Relaxed structures from a DFT study of SiHI2 adsorbed on Si-terminated tetragonal MoSi2(112) precovered with 4.0 PF3 per nm²

They can include metastable forms and reference structures, such as a clean host or a free molecule. Learned potentials proposed many of the starting structures, and made any amorphous part.

A slab (F15HI2Mo24P5Si61), relaxed in rev-vdW-DF2 with the first 48 atoms held:
108
Lattice="12.8556 0 0 -3.222 9.6417 0 0 0 25" pbc="T T F"
Si 3.178 3.18 6
Si 9.606 3.18 6
Si -0.039 6.394 6
Si 6.389 6.394 6
Si 3.172 9.608 6
Si 9.6 9.608 6
Si 5.609 2.397 6.673
Si 12.036 2.397 6.673
Si 2.392 5.611 6.673
Si 8.82 5.611 6.673
Si -0.825 8.825 6.673
Si 5.603 8.825 6.673
Mo 1.581 1.583 7.321
Mo 8.009 1.583 7.321
Mo 4.793 4.797 7.321
Mo 11.22 4.797 7.321
Mo 1.576 8.011 7.321
Mo 8.004 8.011 7.321
Si 3.982 0.769 7.968
Si 10.41 0.769 7.968
Si 0.765 3.983 7.968
Si 7.193 3.983 7.968
Si 3.977 7.197 7.968
Si 10.404 7.197 7.968
Si 3.196 3.199 8.641
Si 9.624 3.199 8.641
Si -0.02 6.413 8.641
Si 6.407 6.413 8.641
Si 3.191 9.627 8.641
Si 9.619 9.627 8.641
Mo 5.597 2.385 9.289
Mo 12.024 2.385 9.289
Mo 2.38 5.599 9.289
Mo 8.808 5.599 9.289
Mo -0.836 8.813 9.289
Mo 5.591 8.813 9.289
Si 1.57 1.571 9.937
Si 7.997 1.571 9.937
Si 4.781 4.785 9.937
Si 11.209 4.785 9.937
Si 1.564 7.999 9.937
Si 7.992 7.999 9.937
Si 4 0.787 10.609
Si 10.428 0.787 10.609
Si 0.784 4.001 10.609
Si 7.212 4.001 10.609
Si 3.995 7.215 10.609
Si 10.423 7.215 10.609
Mo 3.192 3.196 11.282
Mo 9.618 3.191 11.287
Mo -0.026 6.401 11.275
Mo 6.404 6.405 11.282
Mo 3.192 9.616 11.278
Mo 9.616 9.618 11.283
Si 5.596 2.392 11.833
Si 12.031 2.396 11.83
Si 2.378 5.614 11.835
Si 8.818 5.61 11.822
Si 5.598 8.819 11.826
Si -0.827 8.815 11.869
Si 1.609 1.564 12.689
Si 8.028 1.572 12.678
Si 4.818 4.788 12.674
Si 11.238 4.793 12.697
Si 1.573 7.999 12.726
Si 8.016 8.01 12.696
Mo 4.008 0.781 13.147
Mo 10.434 0.786 13.167
Mo 0.791 4.003 13.171
Mo 7.221 4.007 13.175
Mo 4.001 7.212 13.164
Mo 10.426 7.209 13.161
Si 3.192 3.095 13.882
Si 9.614 3.12 13.887
Si -0.025 6.339 13.874
Si 6.38 6.353 13.879
Si 3.17 9.527 13.9
Si 9.623 9.533 13.882
Si 5.824 2.243 14.286
Si -0.59 2.252 14.319
Si 2.632 5.446 14.335
Si 8.988 5.503 14.316
Si 5.738 8.745 14.327
Si -0.608 8.662 14.451
P 9.381 5.085 16.588
P 6.051 8.174 16.596
P 11.931 1.865 16.675
P 2.231 4.955 16.688
Si -0.281 9.096 16.753
F 10.91 5.296 16.868
H 2.862 0.93 16.982
P 5.806 2.452 17.024
F 2.149 3.406 16.997
F 7.58 8.267 16.953
F 6.089 4.016 17.118
I 2.185 8.673 17.146
F 10.545 1.38 17.241
F 5.724 6.75 17.181
F -0.006 0.741 17.276
F 9.183 3.696 17.304
F 0.919 5.41 17.423
F 7.181 1.954 17.626
F -0.628 3.003 17.718
F 8.777 5.998 17.716
F 3.3 5.335 17.78
F 5.484 9.045 17.783
F 4.908 2.365 18.334
I -1.352 8.081 18.764

A slab (F15HI2Mo24P5Si61), relaxed in rev-vdW-DF2 with the first 48 atoms held:
108
Lattice="12.8556 0 0 -3.222 9.6417 0 0 0 25" pbc="T T F"
Si 3.178 3.18 6
Si 9.606 3.18 6
Si -0.039 6.394 6
Si 6.389 6.394 6
Si 3.172 9.608 6
Si 9.6 9.608 6
Si 5.609 2.397 6.673
Si 12.036 2.397 6.673
Si 2.392 5.611 6.673
Si 8.82 5.611 6.673
Si -0.825 8.825 6.673
Si 5.603 8.825 6.673
Mo 1.581 1.583 7.321
Mo 8.009 1.583 7.321
Mo 4.793 4.797 7.321
Mo 11.22 4.797 7.321
Mo 1.576 8.011 7.321
Mo 8.004 8.011 7.321
Si 3.982 0.769 7.968
Si 10.41 0.769 7.968
Si 0.765 3.983 7.968
Si 7.193 3.983 7.968
Si 3.977 7.197 7.968
Si 10.404 7.197 7.968
Si 3.196 3.199 8.641
Si 9.624 3.199 8.641
Si -0.02 6.413 8.641
Si 6.407 6.413 8.641
Si 3.191 9.627 8.641
Si 9.619 9.627 8.641
Mo 5.597 2.385 9.289
Mo 12.024 2.385 9.289
Mo 2.38 5.599 9.289
Mo 8.808 5.599 9.289
Mo -0.836 8.813 9.289
Mo 5.591 8.813 9.289
Si 1.57 1.571 9.937
Si 7.997 1.571 9.937
Si 4.781 4.785 9.937
Si 11.209 4.785 9.937
Si 1.564 7.999 9.937
Si 7.992 7.999 9.937
Si 4 0.787 10.609
Si 10.428 0.787 10.609
Si 0.784 4.001 10.609
Si 7.212 4.001 10.609
Si 3.995 7.215 10.609
Si 10.423 7.215 10.609
Mo 3.158 3.189 11.284
Mo 9.62 3.184 11.289
Mo -0.011 6.372 11.316
Mo 6.405 6.403 11.26
Mo 3.188 9.616 11.269
Mo 9.609 9.638 11.339
Si 11.954 2.425 11.806
Si 8.807 5.617 11.836
Si -0.815 8.806 11.838
Si 5.622 2.395 11.852
Si 2.402 5.617 11.865
Si 5.607 8.815 11.941
Si 1.715 1.55 12.588
Si 8.01 1.535 12.727
Si 4.826 4.788 12.682
Si 11.239 4.773 12.695
Si 1.637 7.996 12.674
Si 7.956 7.972 12.715
Mo 4.011 7.202 13.096
Mo 4.046 0.789 13.167
Mo 7.217 4.005 13.168
Mo 10.441 7.192 13.161
Mo 10.452 0.813 13.263
Mo 0.86 4.097 13.409
Si 3.271 3.073 13.856
Si 9.591 3.129 13.868
Si -0.08 6.418 13.857
Si 6.439 6.363 13.865
Si 3.216 9.519 13.88
Si -0.249 1.965 14.044
Si 9.583 9.333 13.972
Si 5.898 2.239 14.339
Si 9.096 5.434 14.362
Si -0.516 8.681 14.358
Si 3.01 5.375 14.481
Si 5.579 8.585 14.562
P 10.228 0.514 15.701
P 0.425 4.254 15.718
H 5.541 5.434 16.118
F -1.073 4.262 16.241
F 11.279 1.591 16.4
Si 4.127 5.156 16.543
F 9.029 1.108 16.581
F 0.866 5.49 16.636
F 7.609 8.997 16.632
F 0.965 3.132 16.702
P 8.627 5.106 16.725
P -0.821 8.561 16.683
F 7.809 3.831 17.114
F 1.545 0.089 17.271
F 7.731 6.228 17.347
F -1.458 7.343 17.44
F 0.495 8.746 17.509
I 4.349 2.862 17.558
F 9.75 5.047 17.811
I 3.662 6.842 18.289
P 7.433 0.971 19.274
F 8.825 0.275 19.608
F 7.822 2.44 19.761
F 6.651 0.515 20.589

A slab (F15HI2Mo24P5Si61), relaxed in rev-vdW-DF2 with the first 48 atoms held:
108
Lattice="12.8556 0 0 -3.222 9.6417 0 0 0 25" pbc="T T F"
Si 3.178 3.18 6
Si 9.606 3.18 6
Si -0.039 6.394 6
Si 6.389 6.394 6
Si 3.172 9.608 6
Si 9.6 9.608 6
Si 5.609 2.397 6.673
Si 12.036 2.397 6.673
Si 2.392 5.611 6.673
Si 8.82 5.611 6.673
Si -0.825 8.825 6.673
Si 5.603 8.825 6.673
Mo 1.581 1.583 7.321
Mo 8.009 1.583 7.321
Mo 4.793 4.797 7.321
Mo 11.22 4.797 7.321
Mo 1.576 8.011 7.321
Mo 8.004 8.011 7.321
Si 3.982 0.769 7.968
Si 10.41 0.769 7.968
Si 0.765 3.983 7.968
Si 7.193 3.983 7.968
Si 3.977 7.197 7.968
Si 10.404 7.197 7.968
Si 3.196 3.199 8.641
Si 9.624 3.199 8.641
Si -0.02 6.413 8.641
Si 6.407 6.413 8.641
Si 3.191 9.627 8.641
Si 9.619 9.627 8.641
Mo 5.597 2.385 9.289
Mo 12.024 2.385 9.289
Mo 2.38 5.599 9.289
Mo 8.808 5.599 9.289
Mo -0.836 8.813 9.289
Mo 5.591 8.813 9.289
Si 1.57 1.571 9.937
Si 7.997 1.571 9.937
Si 4.781 4.785 9.937
Si 11.209 4.785 9.937
Si 1.564 7.999 9.937
Si 7.992 7.999 9.937
Si 4 0.787 10.609
Si 10.428 0.787 10.609
Si 0.784 4.001 10.609
Si 7.212 4.001 10.609
Si 3.995 7.215 10.609
Si 10.423 7.215 10.609
Mo 3.163 3.202 11.306
Mo 9.624 3.16 11.302
Mo -0.024 6.368 11.277
Mo 6.402 6.412 11.278
Mo 3.205 9.613 11.27
Mo 12.805 0.005 11.37
Si 5.607 2.389 11.844
Si 11.971 2.465 11.786
Si 8.827 5.609 11.835
Si 2.36 5.654 11.841
Si 5.596 8.815 11.891
Si -0.807 8.773 11.973
Si 1.756 1.52 12.562
Si 4.876 4.773 12.603
Si 8.014 1.547 12.676
Si 11.253 4.772 12.722
Si 1.591 7.998 12.732
Si 7.994 7.968 12.671
Mo 4.066 0.787 13.129
Mo 4.021 7.226 13.108
Mo 10.434 7.159 13.141
Mo 7.228 4.013 13.156
Mo 0.829 4.074 13.338
Mo 10.408 0.778 13.388
Si -0.063 6.45 13.837
Si 3.263 3.014 13.928
Si 9.563 3.152 13.855
Si 6.432 6.333 13.874
Si 3.191 9.503 13.914
Si -0.185 1.88 13.956
Si 9.594 9.251 14.048
Si 3.019 5.346 14.219
Si 5.972 2.184 14.301
Si 9.088 5.44 14.373
Si 5.678 8.521 14.536
Si -0.339 8.701 14.674
P 10.369 1 15.722
P 0.649 4.197 15.679
F -0.693 4.647 16.388
F 9.013 1.251 16.518
F 11.158 2.173 16.461
F 1.593 5.17 16.536
F 0.944 2.924 16.582
H 4.875 6.334 16.626
F 7.752 9.499 16.646
P 8.724 4.997 16.709
Si 4.91 7.828 16.73
I 2.459 8.457 16.942
P 5.123 2.265 17.06
F 4.765 3.814 17.141
F 7.794 3.781 17.065
F -2.346 7.461 17.202
F 0.969 0.213 17.414
F 3.686 1.708 17.438
F 7.912 6.15 17.389
F 9.838 4.774 17.784
P -1.411 8.581 17.877
F 5.818 2.144 18.477
I 5.783 8.328 18.999
F -2.039 8.468 19.343

A slab (F15HI2Mo24P5Si61), relaxed in rev-vdW-DF2 with the first 48 atoms held:
108
Lattice="12.8556 0 0 -3.222 9.6417 0 0 0 25" pbc="T T F"
Si 3.178 3.18 6
Si 9.606 3.18 6
Si -0.039 6.394 6
Si 6.389 6.394 6
Si 3.172 9.608 6
Si 9.6 9.608 6
Si 5.609 2.397 6.673
Si 12.036 2.397 6.673
Si 2.392 5.611 6.673
Si 8.82 5.611 6.673
Si -0.825 8.825 6.673
Si 5.603 8.825 6.673
Mo 1.581 1.583 7.321
Mo 8.009 1.583 7.321
Mo 4.793 4.797 7.321
Mo 11.22 4.797 7.321
Mo 1.576 8.011 7.321
Mo 8.004 8.011 7.321
Si 3.982 0.769 7.968
Si 10.41 0.769 7.968
Si 0.765 3.983 7.968
Si 7.193 3.983 7.968
Si 3.977 7.197 7.968
Si 10.404 7.197 7.968
Si 3.196 3.199 8.641
Si 9.624 3.199 8.641
Si -0.02 6.413 8.641
Si 6.407 6.413 8.641
Si 3.191 9.627 8.641
Si 9.619 9.627 8.641
Mo 5.597 2.385 9.289
Mo 12.024 2.385 9.289
Mo 2.38 5.599 9.289
Mo 8.808 5.599 9.289
Mo -0.836 8.813 9.289
Mo 5.591 8.813 9.289
Si 1.57 1.571 9.937
Si 7.997 1.571 9.937
Si 4.781 4.785 9.937
Si 11.209 4.785 9.937
Si 1.564 7.999 9.937
Si 7.992 7.999 9.937
Si 4 0.787 10.609
Si 10.428 0.787 10.609
Si 0.784 4.001 10.609
Si 7.212 4.001 10.609
Si 3.995 7.215 10.609
Si 10.423 7.215 10.609
Mo 3.163 3.187 11.292
Mo 9.617 3.181 11.278
Mo -0.01 6.375 11.311
Mo 6.402 6.401 11.271
Mo 3.191 9.615 11.274
Mo 9.608 9.638 11.341
Si 5.614 2.397 11.841
Si 11.956 2.436 11.802
Si 8.809 5.616 11.837
Si -0.817 8.807 11.849
Si 2.406 5.61 11.886
Si 5.607 8.81 11.941
Si 1.72 1.548 12.591
Si 8.031 1.549 12.673
Si 4.827 4.781 12.684
Si 11.23 4.771 12.699
Si 1.636 7.992 12.656
Si 7.955 7.97 12.71
Mo 4.013 7.195 13.113
Mo 4.047 0.785 13.173
Mo 10.449 0.825 13.245
Mo 7.225 3.998 13.164
Mo 10.44 7.192 13.16
Mo 0.843 4.089 13.374
Si -0.074 6.415 13.84
Si 3.266 3.081 13.868
Si 9.593 3.127 13.855
Si 6.445 6.331 13.881
Si 3.208 9.492 13.861
Si -0.246 1.951 14.029
Si 9.57 9.324 13.978
Si 5.98 2.17 14.337
Si 9.104 5.427 14.349
Si -0.489 8.669 14.383
Si 5.644 8.533 14.543
Si 3.066 5.359 14.566
P 10.175 0.543 15.673
P 0.371 4.252 15.659
F -1.133 4.283 16.163
F 11.141 1.682 16.39
F 8.925 1.066 16.549
F 0.866 3.1 16.635
H 5.098 4.129 16.61
F 0.799 5.479 16.603
F 7.619 9.07 16.623
P -0.96 8.322 16.682
P 5.54 1.482 16.765
Si 3.924 5.047 16.825
P 8.768 5.093 16.828
F 2.636 9.593 16.957
F 4.015 1.459 17.169
F 7.508 4.226 17.185
F -1.734 7.055 17.2
F -1.813 9.454 17.347
F 8.379 6.443 17.521
I 4.962 7.174 17.575
F 0.254 8.282 17.67
F 9.757 4.532 17.91
F 6.157 2.013 18.11
I 2.909 4.183 18.932

A slab (F15HI2Mo24P5Si61), relaxed in rev-vdW-DF2 with the first 48 atoms held:
108
Lattice="12.8556 0 0 -3.222 9.6417 0 0 0 25" pbc="T T F"
Si 3.178 3.18 6
Si 9.606 3.18 6
Si -0.039 6.394 6
Si 6.389 6.394 6
Si 3.172 9.608 6
Si 9.6 9.608 6
Si 5.609 2.397 6.673
Si 12.036 2.397 6.673
Si 2.392 5.611 6.673
Si 8.82 5.611 6.673
Si -0.825 8.825 6.673
Si 5.603 8.825 6.673
Mo 1.581 1.583 7.321
Mo 8.009 1.583 7.321
Mo 4.793 4.797 7.321
Mo 11.22 4.797 7.321
Mo 1.576 8.011 7.321
Mo 8.004 8.011 7.321
Si 3.982 0.769 7.968
Si 10.41 0.769 7.968
Si 0.765 3.983 7.968
Si 7.193 3.983 7.968
Si 3.977 7.197 7.968
Si 10.404 7.197 7.968
Si 3.196 3.199 8.641
Si 9.624 3.199 8.641
Si -0.02 6.413 8.641
Si 6.407 6.413 8.641
Si 3.191 9.627 8.641
Si 9.619 9.627 8.641
Mo 5.597 2.385 9.289
Mo 12.024 2.385 9.289
Mo 2.38 5.599 9.289
Mo 8.808 5.599 9.289
Mo -0.836 8.813 9.289
Mo 5.591 8.813 9.289
Si 1.57 1.571 9.937
Si 7.997 1.571 9.937
Si 4.781 4.785 9.937
Si 11.209 4.785 9.937
Si 1.564 7.999 9.937
Si 7.992 7.999 9.937
Si 4 0.787 10.609
Si 10.428 0.787 10.609
Si 0.784 4.001 10.609
Si 7.212 4.001 10.609
Si 3.995 7.215 10.609
Si 10.423 7.215 10.609
Mo 3.165 3.2 11.298
Mo 9.615 3.201 11.278
Mo -0.014 6.371 11.286
Mo 6.391 6.403 11.295
Mo 3.192 9.607 11.289
Mo 9.623 9.621 11.282
Si 5.606 2.397 11.842
Si 11.992 2.428 11.79
Si 8.811 5.616 11.82
Si 5.599 8.819 11.85
Si 2.393 5.63 11.902
Si -0.811 8.804 11.867
Si 1.632 1.536 12.659
Si 8.046 1.568 12.661
Si 4.829 4.8 12.689
Si 11.214 4.778 12.724
Si 1.607 7.982 12.745
Si 8.008 7.999 12.687
Mo 10.442 0.788 13.119
Mo 4.029 0.784 13.174
Mo 7.222 4.002 13.165
Mo 10.436 7.209 13.167
Mo 4.066 7.269 13.249
Mo 0.774 4.049 13.367
Si -0.037 6.447 13.833
Si 3.264 3.037 13.861
Si 9.599 3.086 13.899
Si 6.465 6.349 13.908
Si 9.635 9.431 13.912
Si 3.199 9.548 13.87
Si -0.522 2.032 14.125
Si 9.069 5.423 14.31
Si 5.972 2.196 14.372
Si 2.813 5.268 14.377
Si 5.931 8.72 14.415
Si -0.634 8.769 14.388
P 0.515 4.127 15.728
Si 3.629 6.839 15.756
F -0.871 3.665 16.397
F 1.437 3.195 16.627
F 0.625 5.423 16.643
P 5.448 1.794 16.709
P 9.077 5.581 16.703
H 2.682 7.54 16.666
I 5.754 9.397 16.877
F 5.419 0.284 17.138
F 10.543 5.765 17.226
F 4.062 2.24 17.282
I 5.183 5.556 17.272
F 8.446 6.893 17.268
F 8.568 4.519 17.738
F -2.027 8.668 17.735
F 6.412 2.353 17.811
P -0.492 8.312 18.03
P 11.988 1.271 18.419
F 10.836 2.288 18.859
F -0.162 9.595 18.911
F 0.317 1.944 19.249
F -0.744 7.293 19.223
F 11.648 0.112 19.458

A slab (F15Mo24P5Si60), relaxed in rev-vdW-DF2 with the first 48 atoms held:
104
Lattice="12.8556 0 0 -3.222 9.6417 0 0 0 25" pbc="T T F"
Si 3.178 3.18 6
Si 9.606 3.18 6
Si -0.039 6.394 6
Si 6.389 6.394 6
Si 3.172 9.608 6
Si 9.6 9.608 6
Si 5.609 2.397 6.673
Si 12.036 2.397 6.673
Si 2.392 5.611 6.673
Si 8.82 5.611 6.673
Si -0.825 8.825 6.673
Si 5.603 8.825 6.673
Mo 1.581 1.583 7.321
Mo 8.009 1.583 7.321
Mo 4.793 4.797 7.321
Mo 11.22 4.797 7.321
Mo 1.576 8.011 7.321
Mo 8.004 8.011 7.321
Si 3.982 0.769 7.968
Si 10.41 0.769 7.968
Si 0.765 3.983 7.968
Si 7.193 3.983 7.968
Si 3.977 7.197 7.968
Si 10.404 7.197 7.968
Si 3.196 3.199 8.641
Si 9.624 3.199 8.641
Si -0.02 6.413 8.641
Si 6.407 6.413 8.641
Si 3.191 9.627 8.641
Si 9.619 9.627 8.641
Mo 5.597 2.385 9.289
Mo 12.024 2.385 9.289
Mo 2.38 5.599 9.289
Mo 8.808 5.599 9.289
Mo -0.836 8.813 9.289
Mo 5.591 8.813 9.289
Si 1.57 1.571 9.937
Si 7.997 1.571 9.937
Si 4.781 4.785 9.937
Si 11.209 4.785 9.937
Si 1.564 7.999 9.937
Si 7.992 7.999 9.937
Si 4 0.787 10.609
Si 10.428 0.787 10.609
Si 0.784 4.001 10.609
Si 7.212 4.001 10.609
Si 3.995 7.215 10.609
Si 10.423 7.215 10.609
Mo 3.196 3.19 11.295
Mo 9.616 3.186 11.286
Mo -0.028 6.399 11.274
Mo 6.404 6.404 11.29
Mo 3.183 9.619 11.297
Mo 9.613 9.613 11.276
Si 5.595 2.397 11.83
Si 12.032 2.391 11.827
Si 2.376 5.617 11.829
Si 8.816 5.609 11.817
Si -0.831 8.824 11.841
Si 5.596 8.823 11.837
Si 1.59 1.566 12.694
Si 8.041 1.571 12.663
Si 4.82 4.783 12.675
Si 11.237 4.777 12.693
Si 1.586 7.982 12.713
Si 8.037 7.999 12.664
Mo 4.005 0.794 13.187
Mo 10.45 0.793 13.181
Mo 0.786 3.991 13.159
Mo 7.226 4.004 13.177
Mo -2.413 7.218 13.173
Mo 4.01 7.221 13.176
Si 3.17 3.102 13.904
Si 9.599 3.098 13.9
Si 0 6.304 13.874
Si 6.39 6.307 13.894
Si 3.178 9.52 13.904
Si 9.606 9.532 13.87
Si -0.588 2.239 14.336
Si 5.9 2.211 14.32
Si 2.666 5.442 14.31
Si 9.072 5.437 14.295
Si 5.897 8.637 14.333
Si -0.581 8.669 14.292
P -0.181 1.58 16.556
P 5.581 1.942 16.641
P 9.301 5.278 16.627
P 1.994 5.619 16.606
P 5.522 8.22 16.648
F 1.322 1.767 17.001
F 1.479 7.055 16.994
F 12.416 0.13 17.128
F 10.809 5.31 17.073
F 5.76 6.773 17.23
F 4.784 0.754 17.297
F 0.886 4.752 17.322
F 4.109 8.508 17.296
F 4.911 3.15 17.401
F 8.781 6.52 17.449
F 6.913 1.841 17.477
F 8.782 4.121 17.568
F 11.982 2.397 17.721
F 3.136 5.479 17.686
F 6.407 9.043 17.66
